DFT results

Fr2AgAuCl6 (I4/mmm), (100) surface, 7.2 Å film; HISS; calculated energy gap 2.97 eV
BaNb2O6 (C2/m); DFT-PBEsol; formation energy -2.90 eV/atom
ZnBa2Si2O7 (C2/c, #15), chlorine substituting for oxygen (site 4 of 4), 1/14 substitution; DFT-PBEsol; substitution energy 4.79 eV
Au2Ba8P(001) slab (C2/m, #12), 14.8 Å thick; DFT-PBEsol; E_surf 0.35 J m⁻²
Al3Ga3PAs5 (Pmm2, #25), neutral gallium-on-arsenic antisite (next to 4 Al), 24-atom host supercell, chemical potentials taken from the elemental phases; DFT (LDA); formation energy 2.89 eV
YSc2Al3N6 (P-3m1), P substituting for N (next to 6 Al), 1 in 24; DFT-PBEsol; lattice parameter along the a axis 3.111 angstrom; unit-cell parameter c 15.19 angstrom; mean distance between the dopant and its 6 nearest neighbours 2.307 angstrom; relative change in volume per atom 3.615 %
InSnSe3 (P-31m), sheet, 1 layer; r2SCAN+rVV10; calculated energy gap 1.26 eV
AlCrTaC(10-10) slab (P63mc, #186), 12.9 Å thick; mBEEF (remark: doubtful: it includes the strain energy of another functional's geometry); E_surf 2.22 J m⁻²
PbB2Se4 (I422), (100) surface, 7.4 Å film; DFT (LDA) (remark: doubtful: it includes the strain energy of another functional's geometry); E_surf 0.32 J m⁻²
Al3GaIn2As6 (P3m1, #156), tin substituting for indium (site 2 of 2), 1/8 substitution; hybrid DFT (HSE06) (remark: doubtful); substitution energy 1.41 eV
PtSrO3 (Cmcm, #63); TM; calculated widest gap in the density of states around EF 1.161 eV; calculated highest occupied to lowest unoccupied eigenvalue gap 1.161 eV
Pd2ThGe2(100) slab (I4/mmm, #139), 6.4 Å thick; MS-PBEl (remark: doubtful: it includes the strain energy of another functional's geometry); E_surf 1.53 J m⁻²
AlGaBAs3 (Imm2, #44); hybrid DFT (HSE06); calculated energy gap 1.42 eV
RhAsS (Pca21, #29), nickel substituting for rhodium, 1/8 substitution; RS-DDH; calculated widest gap in the density of states around EF 0.734 eV; calculated highest occupied to lowest unoccupied eigenvalue gap 0.000 eV; vs experiment: undoped RhAsS (phase not stated): band gap 1.2 eV
NbTaC(11-20) slab (P3m1, #156), 7.8 Å thick; DFT-PBEsol; electron work function 3.57 eV
ScLu3Ge4 (Cm, #8); PET-OMat-S (machine-learned potential); bulk modulus B 83 GPa
Y2TaNbO8 (Cm), V substituting for Ta, 1 in 4; DFT-PBEsol (remark: doubtful: the cell isn't fully relaxed); substitution energy 2.33 eV
SnPt6Ti (P4/mmm, #123), lead substituting for tin, 1/4 substitution; DFT (r2SCAN); N(E) within ~0.4 eV of EF 0.411 states/eV per atom
Fe3Al2 (Fdd2), (100) surface, 8.6 Å film; DFT-PBEsol (remark: doubtful: the cells may differ in a second way, such as a distortion that only some of them made, so their differences needn't come from the stated change); electron work function 4.71 eV
NaMo6Se8 (R-3); HSEsol; N(E) within ~0.4 eV of EF 0.350 states/eV per atom
Cd8S2Se5Te (Cm, #8), neutral tellurium-on-selenium antisite (site 5 of 5), 32-atom host supercell, chemical potentials taken from the elemental phases; DFT (r2SCAN); formation energy 0.54 eV
WV3(110) slab (Fm-3m, #225), 8.5 Å thick; DFT-PBEsol; E_surf 2.89 J m⁻²
Sn3Cu8Sc (P3m1, #156), neutral copper vacancy (site 3 of 4), 36-atom host supercell, chemical potentials taken from the elemental phases; PET-MAD-S 1.6 (machine-learned potential); formation energy 0.76 eV
In2Ba3P4 (C2/c, #15); hybrid DFT (HSE06); calculated widest gap in the density of states around EF 1.839 eV; calculated highest occupied to lowest unoccupied eigenvalue gap 1.839 eV
InZr4N3 (P63/mmc, #194), oxygen substituting for nitrogen (site 2 of 2), 1/18 substitution; DFT-PBEsol; N(E) within ~0.4 eV of EF 0.313 states/eV per atom
β-As2Te3 (R-3m), Br substituting for As, 1 in 14; HSE06+D3(BJ) (remark: doubtful: it includes the strain energy of another functional's geometry); substitution energy 1.07 eV
AlNiSc2(110) slab (P4/mmm, #123), 4.5 Å thick; DFT-PBEsol; N(E) within ~0.2 eV of EF 1.243 states/eV per atom
NbScO4(110) slab (C2/m, #12), 7.4 Å thick; hybrid DFT (HSE06); E_surf 0.67 J m⁻²
LiCu3ZrTe4 (P-43m); DFT (r2SCAN); lattice parameter along the a axis 6.180 angstrom; crystallographic density Dx 5.623 g/cm3; mean nearest-neighbour (NN) spacing 2.668 angstrom; Zr–neighbour distance averaged over the 4 closest atoms 2.700 angstrom
Si4CSn3 (P-4m2, #115); rMS-RPBEl; N(E) within ~0.4 eV of EF 0.225 states/eV per atom
Mg2CdHg4Te7 (R3m), neutral Te vacancy (site 3 of 7), 42-atom cell; hybrid DFT (HSE06); calculated widest gap in the density of states around EF 0.879 eV; calculated highest occupied to lowest unoccupied eigenvalue gap 0.879 eV
BiScSb2Se6, atomically thin sheet; HSEsol; calculated widest gap in the density of states around EF 1.298 eV; calculated highest occupied to lowest unoccupied eigenvalue gap 1.298 eV